With WC, we obtain for W2IrRh5 in Amm2 a calculated band gap of 0.00 eV.